Simulation summary

Q: What does DFT (PBE) give for the (0001) surface of VAlBi in P3112 (7.2 Å film)?
A: The D(E) averaged from about 0.2 eV below to about 0.2 eV above E<sub>F</sub> is 0.838 states/eV per atom, the spin polarization near the Fermi level is 61.96 % and the largest single-site spin moment (m<sub>max</sub>) is 2.351 Bohr magnetons.